{"compound": "H_O in the TiN(001)–m-HfO2(010)–TiN(001) capacitor stack", "system": "N = 9.4×10¹³ cm⁻², m-HfO2 site coordinated to 3 Hf, 9.9 Å from the electrode's outermost plane at interface 1", "method": "r²SCAN", "remark": "one site in one model; not checked against measurements", "ΔE_f at the gate-electrode Fermi level, H2 and O2 molecules as references [eV]": 5.85}
{"compound": "N_O in an MIM capacitor (orthorhombic Hf0.5Zr0.5O2 insulator, TiN(111) electrodes)", "system": "1.1 Å from the outermost atomic plane of the electrode at interface 1, coordinated by 3 Ti and 1 Zr, 6.3×10¹³ cm⁻²", "method": "LAK", "remark": "one site in one model; far spins add noise; not checked against measurements", "ΔE_f at the gate-electrode Fermi level, N2 and O2 molecules as references [eV]": 2.38}
{"compound": "an O vacancy in a stack of amorphous HfO2 between TaN(001) electrodes", "system": "7.2 Å from the electrode's outer plane at interface 2, in the amorphous HfO2, at a site bonded to 3 Hf, 8.0×10¹³ per cm²", "method": "HSE06", "remark": "one site in one model; not checked against measurements", "defect formation energy at the electrode Fermi level, referenced to O2 molecules [eV]": 5.77, "O scavenging energy, site to electrode interstitial (negative if favorable) [eV]": 5.24, "ΔE_scav for O from this site into a N vacancy already present in the electrode (< 0 favourable) [eV]": 4.23, "reaction energy for moving this site's oxygen atom to the nearer interface (negative = exothermic) [eV]": 1.63}
{"compound": "Cl_O in the TiN(001)–m-ZrO2(010)–TiN(001) capacitor stack", "system": "2.3 Å from the outermost atomic plane of the electrode at interface 1, coordinated by 1 Ti and 2 Zr, 9.2×10¹³ cm⁻²", "method": "LAK", "remark": "one site in one model; includes another atom's leaving its site; not checked against measurements", "ΔE_f at the gate-electrode Fermi level, Cl2 and O2 molecules as references [eV]": 4.58}
{"compound": "N in place of O in the a-Al2O3 stack between Mo(110) electrodes, with an added 6.2 O/nm²", "system": "in the a-Al2O3 dielectric, 9.0 Å from the terminating plane of the electrode at interface 1, first shell of 3 Al, density per area 8.9×10¹³ cm⁻²", "method": "HSE06", "remark": "one site in one model; a lone defect's would differ; not checked against measurements", "ΔE_f at the gate-electrode Fermi level, N2 and O2 molecules as references [eV]": 3.93}
{"compound": "O vacancy in an W(110)/monoclinic HfO2(010)/W(110) stack", "system": "N = 9.4×10¹³ cm⁻², m-HfO2 site coordinated to 3 Hf, 4.2 Å from the electrode's outermost plane at interface 1", "method": "LAK", "remark": "one site in one model; not checked against measurements", "defect formation energy at the electrode Fermi level, referenced to O2 molecules [eV]": 6.44, "O scavenging energy, site to electrode interstitial (negative if favorable) [eV]": 7.24, "reaction energy for moving this site's oxygen atom to the nearer interface (negative = exothermic) [eV]": 1.57}
{"compound": "O vacancy in a stack of orthorhombic Hf0.5Zr0.5O2 between W(001) electrodes", "system": "sheet concentration of 7.5×10¹³ cm⁻² in orthorhombic-phase Hf0.5Zr0.5O2, 6.8 Å from the electrode's outer atomic plane at interface 1, site with bonds to 2 Hf and 1 Zr", "method": "r²SCAN", "remark": "one site in one model; not checked against measurements", "defect formation energy at the electrode Fermi level, referenced to O2 molecules [eV]": 6.53, "O scavenging energy, site to electrode interstitial (negative if favorable) [eV]": 6.14, "reaction energy for moving this site's oxygen atom to the nearer interface (negative = exothermic) [eV]": 1.46}
{"compound": "C vacancy in a stack of monoclinic HfO2(001) between Ti3AlC(001) electrodes", "system": "N = 7.5×10¹³ cm⁻², inside the electrode at 2.0 Å from interface 1, first shell of 6 Ti", "method": "r²SCAN", "remark": "one site in one model; not checked against measurements", "formation energy at the electrode's Fermi level (against graphite) [eV]": 2.12}
{"compound": "V_O in the m-HfO2(010)/Mo(110) stack (two Mo(110) electrodes, O excess of 5.6 nm⁻²)", "system": "N = 9.4×10¹³ cm⁻², m-HfO2 site coordinated to 3 Hf, 7.3 Å from the electrode's outermost plane at interface 2", "method": "LAK", "remark": "one site in one model; not checked against measurements", "defect formation energy at the electrode Fermi level, referenced to O2 molecules [eV]": 6.73, "O scavenging energy, site to electrode interstitial (negative if favorable) [eV]": 6.07, "reaction energy for moving this site's oxygen atom to the nearer interface (negative = exothermic) [eV]": 2.93}
{"compound": "oxygen vacancy in TiN(001)/a-Al2O3/TiN(001) stack with oxygen content raised by 5.2 atoms per nm²", "system": "in the a-Al2O3 dielectric, 9.3 Å from the terminating plane of the electrode at interface 2, first shell of 4 Al, density per area 8.6×10¹³ cm⁻²", "method": "LAK", "remark": "one site in one model; includes a wider rearrangement of the stack; a lone defect's would differ; not checked against measurements", "defect formation energy at the electrode Fermi level, referenced to O2 molecules [eV]": 4.08, "O scavenging energy, site to electrode interstitial (negative if favorable) [eV]": 5.79, "ΔE_scav for O from this site into a N vacancy already present in the electrode (< 0 favourable) [eV]": -0.66}